Calculated properties

Crystal, Space group, Case, Functional, Remark, Result
cubic zinc telluride, -, "Zn-site Cu (Cu_Zn), overall spin moment 1 μB when the defect charge is 0, 0 μB when it is -1", HISS, such values missed their lab check, "photon energy of vertical emission on electron capture at charge 0, if radiative 2.32 eV; E_opt (vertical), hole photoionization to the valence band from charge 0 0.30 eV"
2H-MoSe2 (P63/mmc) with P on 1.56% of the Se sites (5.0×10²⁰ cm⁻³), -, "bulk layered crystal, periodic array of neutral dopants, at the undoped r2SCAN+rVV10 lattice, no spin-orbit coupling", TASK on r2SCAN+rVV10 geometries, not checked against measurements, minority-minus-majority spin splitting of the valence band maximum (VBM) 0.014 eV
cyclo-C(CHCHO)CHCHCHCH adsorbed on Rh(100), -, -, rev-vdW-DF2, this method missed its lab check on binding energies, "ΔG_ads (harmonic approximation, 200 °C, 10 Pa) -3.39 eV; ΔG_ads (harmonic approximation, 300 °C, 10 Pa) -3.07 eV; ΔG_ads (harmonic approximation, 400 °C, 10 Pa) -2.75 eV"
antipolar orthorhombic (Pbca) ZrO2 with Mg on 6.25% of the cation sites and compensating vacancies on 3.12% of the O sites, -, "clamped to the polar phase's (001) plane at +2% biaxial strain, in its own lowest orientation, one quasi-random Zr30Mg2O62 cell", PBEsol, not checked against measurements, ΔE vs. polar Pca21 film -15.6 meV per formula unit
3C-gallium monophosphide, -, "migration of the As_P–V_P pair, path: the lowest for long-range travel, charge -1", HSE06, a rival form or path lies close; not checked against measurements, "activation volume for migration (positive when the barrier increases with pressure) 7.8 Å^3; dE_m/dε for in-plane biaxial strain, (001) plane (ε > 0 in tension, min. over orientations) -162 meV/%; rate of change of the diffusion barrier with equibiaxial tensile strain in the (001) plane, highest value over orientations 120 meV/%; lower limit over orientations of the slope of hopping barrier versus tensile strain, uniaxial loading along [110] -119 meV/%; highest change in migration barrier per unit tensile strain over all orientations, uniaxial stress along [110] 113 meV/%"
zinc-blende indium monophosphide, F-43m, "Sn-H pair (Sn_In–H_i), lowest-energy configuration for each charge state", DD-r2SCAN, the pair may not be bound, "lowest principal value of the defect elastic dipole, q = +2, Fermi energy at the valence-band maximum (expansion positive) 6.2 eV; elastic dipole P_mid (intermediate eigenvalue, positive for outward expansion of the crystal), charge +2, E_F = VBM 6.4 eV; elastic dipole tensor, max. principal value (q = +2, E_F at VBM, > 0 for expansion) 9.6 eV"
amorphous In-Ga oxide (In:Ga = 2:1), -, "In atom (bonded to 5 O at 2.03 to 2.30 Å), defect-free, quenched sample 3", r2SCAN, "such values missed their lab check, which had only other elements; a learned potential made the glass", quadrupole coupling constant C_Q of ¹¹⁵In -356 MHz; quadrupolar asymmetry parameter η_Q 0.65
"F-doped 2H-MoSe2 (P63/mmc, 6.25% of Se sites substituted, 2.0×10²¹ cm⁻³)", -, "layered bulk, q = 0 dopants in a periodic supercell, cell fixed at the host r2SCAN+rVV10 lattice, dopant site m, spin-orbit coupling not included", LAK on r2SCAN+rVV10 geometries, "not checked against measurements; another form is close in energy, and other methods may prefer it", shift on doping of the fourth-lowest level into which the conduction band edge splits (majority spin) 0.092 eV; spectral weight of the fourth-lowest level into which the conduction band edge splits (majority spin) 18 %; shift on doping of the fifth-lowest level into which the conduction band edge splits (majority spin) 0.224 eV; spectral weight of the fifth-lowest level into which the conduction band edge splits (majority spin) 23 %
"*HI → *H + *I on Ir(111), I precoverage 5.8 atoms/nm²", -, 1.03 nm² surface supercell, RPBE//rev-vdW-DF2, -, E_a from the adsorbed reactant 0.23 eV; activation energy of the reverse reaction from the separately adsorbed products 0.88 eV
rutile TiO2, P42/mnm, "vacancy of Ti next to interstitial H, charge -3, Cs symmetry, local vibrational mode: the highest of 2, mainly a stretch of O-H", RPBE at r2SCAN's lattice, the perfect host has unstable modes in r2SCAN, vibrational frequency in the harmonic approximation 3539 cm⁻¹
the reaction Al(CH3)2BrCl* → Al(CH3)2Cl* + Br* on Al-terminated D023-ZrAl3(110), -, -, RPBE//rev-vdW-DF2, this method puts whole depositions too far uphill, ΔE_rxn (species adsorbed separately) -0.25 eV
bare AlN (10-10) substrate, -, "B atom (in B2H6; bonded to 4 H, and to Al of the surface) of reacted B2H6 (rearranged), adsorption density 1.08 nm⁻²", r2SCAN on r2SCAN+rVV10 geometries, other products may be lower, "ground-state QTAIM charge of B 1.74 e; Bader charge of B with the core hole (hole charge included) -0.10 e; ΔN_Bader of the adsorbate (core-hole state minus ground state, overestimates charge transfer) 0.20"
V_O defect in the interface region of SiO2 on GaN(1-100), -, "2-coordinated site (all Si) in amorphous SiO2, 4.5 Å away from interface 1", TASK, one site in one model; not converged with the cell's size; the same calculation in HSE06 missed its lab check, "ε(+2/0) − E_VBM, GaN 0.71 eV"
cubic columbium carbide, Fm-3m, "under uniaxial tension along [110], all other stress components relaxed", r2SCAN, past the first instability in r2SCAN, E_strain at tensile strain ε = 10% 141.0 meV atom⁻¹; E_strain at tensile strain ε = 12.5% 207.9 meV atom⁻¹; E_strain at tensile strain ε = 15% 281.6 meV atom⁻¹; E_strain at tensile strain ε = 17.5% 358.7 meV atom⁻¹; E_strain at tensile strain ε = 20% 437.0 meV atom⁻¹; E_strain at tensile strain ε = 22.5% 516.2 meV atom⁻¹
wurtzite ZnO, P63mc, "Co on Zn's site, charge +1, 4 unpaired electrons, no free-carrier scattering, 1e20 defects/cm³", HSE06 (partly with r2SCAN force constants) + T-matrix and Boltzmann transport, the same calculation in r2SCAN missed its lab check on dopants that give free carriers; the defect's scattering is probably a little low; leaves out scattering by the defect's spin or reorientation; the change in the bonds probably reaches beyond the atoms calculated, ⟨τ_ph-def⁻¹⟩ at 1.5 THz (IFC perturbation only) 0.41 ns⁻¹; ⟨τ_ph-def⁻¹⟩ at 2 THz (IFC perturbation only) 1.3 ns⁻¹; ⟨τ_ph-def⁻¹⟩ at 3 THz (IFC perturbation only) 20 ns⁻¹; ⟨τ_ph-def⁻¹⟩ at 4 THz (IFC perturbation only) 21 ns⁻¹
amorphous oxide with a metal composition of In:Ga:Zn = 5:1:6, -, "O atom (bonded to 2 In and 2 Zn; 3.67 Å from the defect) at interstitial H (charge -1; as H on metal; nearest metals Zn at 1.7 Å, Zn at 1.9 Å, In at 2.3 Å, Zn at 2.5 Å and Zn at 3.1 Å)", r2SCAN, "not checked against measurements; a learned potential made the glass; usually not the lowest form at this charge; includes a lasting rearrangement of the glass; without the cell's charged background, about 0.2 eV higher per unit of positive charge; with the core hole its sign may differ", "initial-state O 1s core-level binding energy shift relative to the O average in the defect-free film 0.07 eV; initial-state contribution to the O 1s binding energy shift, referenced to the same atom with no defect present -0.01 eV"
monoclinic hafnium(IV) oxide, -, "Nb-Sn pair (Nb_Hf–Sn_Hf), charge 0, spin 1/2, about C1 symmetry, nucleus: Hf with 7 O at 2.03 to 2.25 Å, 3.28 Å from the atom with the most spin", HSE06, -, spin-up minus spin-down electron count in the atom's Voronoi cell 0.000 electrons
elementary step CH3CH2C* + * → CH3CHC* + H* on Mo5Si3(110) with Si termination, -, -, rev-vdW-DF2, not checked against measurements, ΔE_rxn (species adsorbed separately) -0.04 eV
adsorbed I atom on IrSi(011) (setting b < a < c) with Si termination and a precoverage of 2.5 CH2CHCH2 per nm², -, 1.57 nm² surface supercell, optB88-vdW//rev-vdW-DF2, the same calculation in rev-vdW-DF2 missed its lab check on clean surfaces, "surface binding energy of the adsorbate, E_b (negative if bound) -2.45 eV; shift in adsorption energy vs. the clean surface (positive if weaker) 0.11 eV"
"hydroxylated bixbyite In2O3(111), with 3.4 bridging OH per nm²", -, "etch step *In + *OH + HCl(g) + H2O(g) → *In-Cl + H2O(g) + H2O(g) (HCl turning OH into H2O, with H2O as the proton's relay), 1.78 nm² cell", r2SCAN+rVV10, not checked against measurements, pre-reaction coadsorption energy of the two molecules (negative values indicate binding) -1.18 eV; E_rxn (non-interacting products minus non-interacting reactants) -1.03 eV; reaction energy from separated reactants to adsorbed products -2.64 eV
4H-carborundum, P6_3mc, "Ga-P pair (Ga_Si–P_C), 4H polytype, charge 0, on the C site with 4 Si at 1.89 Å and the Si site with 4 C at 1.89 to 1.90 Å, atom: P with 3 Si at 2.12 to 2.13 Å and 1 Ga at 2.20 Å, part of the defect", r2SCAN ΔSCF, "such values missed their lab check, which had only other elements", "P 2p XPS chemical shift vs. P on the Si site (q = +1) -3.85 eV; initial-state component of the P 2p XPS chemical shift, referenced to phosphorus substituting for silicon in the +1 charge state -3.74 eV; final-state contribution to the P 2p core-level shift relative to P on the Si site in charge state +1 -0.11 eV"
orthorhombic disilicon dinitride oxide, Cmc2_1, "Si-site Co (Co_Si), charge +1, spin 3, about C1 symmetry, nucleus: Co with 1 O at 1.74 Å and 3 N at 1.80 to 1.91 Å, part of the defect and with the most spin", DD-PBE0 on HSE06 geometries, -, spin-up minus spin-down electron count in the atom's Voronoi cell 3.124 electrons
amorphous Ga2O3 (a-Ga2O3), -, "Ga atom (bonded to 5 O; 3.98 Å from the defect) at interstitial H (charge -1; as H on metal; nearest metals Ga at 1.6 Å, Ga at 1.8 Å, Ga at 3.3 Å, Ga at 3.3 Å and Ga at 3.4 Å)", LAK on r2SCAN geometries, such values missed their lab check; a learned potential made the glass; usually not the lowest form at this charge, ⁷¹Ga quadrupole coupling constant (C_Q) -23.1 MHz
freestanding (110)-oriented cubic fluorite CeO2 (Fm-3m) film 8 cation layers thick, -, "double-sided HCl adsorption, 2 per side per 42 Å² cell", r2SCAN+rVV10, not checked against measurements, "surface energy per unit area (mean of both faces, relative to the crystal and free HCl at 0 K) 0.1 J m⁻²; energy referenced to bulk c-fluorite (Fm-3m) and free HCl at 0 K 24.1 meV per cation; [E(slab + n HCl) − E(bare slab) − n E(HCl)]/n -1.768 eV"
C dangling bond back-bonded to three Si atoms near the interface of SiO2 on the polar faces of 4H-SiC (model 3), -, "0.8 Å into the 4H-SiC from interface 2, the C face, (000-1), of 4H-SiC against SiO2, total charge +1, reaction: C-H + H on an anion → bare C + H2", HISS, one path at one site in one model; an end point may not be fully relaxed; the same calculation in HSE06 missed its lab check, "IS energy w.r.t. neutral DB + H2(g) + h⁺ at E_VBM(4H-SiC) -2.25 eV; saddle-point energy vs. neutral dangling bond plus gaseous H2 plus a hole at E_V of 4H-SiC 0.38 eV; energy of the final state relative to the neutral dangling bond, gas-phase H2 and a hole at the 4H-SiC valence-band edge 0.24 eV"
near-interface N_O in an a-HfO2/a-InGaZn4O7 stack, -, "z = 1.9 Å into a-InGaZn4O7 (z = 0 at interface 2), bonding neighbors: 1 Ga, 1 In, 2 Zn", HSE06, one site in one model, "net spin magnetic moment in charge state +3 0.00 Bohr magnetons; shortest bond distance from the N atom, to a neighbouring O, charge state +3 1.370 Å; intrinsic atomic orbital (IAO) partial charge of N in charge state +3 -0.22 e"
Al5Mo, R-3c, "interstitial N next to a vacancy of Al, vacancy on the 12c Al site, in a hole beside the vacant site", r2SCAN, probably only metastable against splitting into two defects, Ω_rel (supercell size: 192 sites) 7.1 Å^3; minimum interatomic distance between the defect atom and Al 1.81 Å; offset of the N atom from the centre of the vacant lattice site 2.32 Å
alpha-quartz germanium(IV) oxide, -, "Al-Si pair (Al_Ge–Si_Ge), charge -1, C1 symmetry, local vibrational mode: the 4th highest of 11, shared by the defect's Al and Si, in a phonon gap", r2SCAN, -, fraction of the mode's kinetic energy on one O atom 1.75 Å from the defect Al atom 0.02; inclination to the c axis of the motion of the aluminum atom in the defect 66 deg
an extra La atom in amorphous SnO2, -, "charge +3, mean over cells", r2SCAN, a learned potential made the glass, Q_Bader(La) at the initial minimum of the migration path 2.24 e; N↑ − N↓ in the initial state of migration 0.0 Bohr magnetons; nearest-neighbor distance of La in the initial state of migration 2.25 Å; strain energy of the glass in the initial state of migration 4.59 eV
amorphous oxide with a metal composition of In:Ga:Zn = 1:2:1, -, "O atom (neighbours Ga at 1.94 Å (which has 5 O), Zn at 2.09 Å (4 O), In at 2.23 Å (6 O), In at 2.38 Å (6 O)), pristine, quenched model 7, 1 eV broadening, energies calibrated against the measured ZnO peak", LAK with a full core hole on r2SCAN geometries, not checked against measurements; a learned potential made the glass, cross section at the 1st of 3 maxima in the O K-edge NEXAFS spectrum 1.07 Mb; cross section at the 2nd of 3 maxima in the O K-edge NEXAFS 0.73 Mb; O K-edge NEXAFS cross section at the 3rd of 3 maxima 0.80 Mb
zircon-type ZrSiO4, -, "N-P pair (N_O–P_Si), charge -1, spin 1/2, about C1 symmetry, nucleus: Zr with 8 O at 2.20 to 2.32 Å, with the most spin", PBEsol on HSE06 geometries, "hardly checked against measurements for such a metal; this charge is never the stable one; much of the isotropic part may be the PAW potential's error; the isotropic part is numerically unsure by about 3 MHz; the orbital term is left out, and may be large; the isotropic part lacks core polarization", a_iso(⁹¹Zr) 84.8 MHz
amorphous oxide with a metal composition of In:Ga:Zn = 1:1:2, -, "O atom (bonded to 3 In and 1 Zn; 3.89 Å from the defect) at an O vacancy holding one H (charge -1; as H on metal; the missing O was bonded to 1 In, 1 Ga and 1 Zn; nearest metals Ga at 1.7 Å, In at 2.2 Å, Zn at 2.4 Å, Zn at 3.1 Å and Zn at 3.2 Å)", LAK on r2SCAN geometries, "such values missed their lab check; a learned potential made the glass; it may ionize in a larger cell; metals trap two of the electrons, and in HSE06 such forms are almost never as stable as charge +1", ¹⁷O QCC (C_Q) 2.62 MHz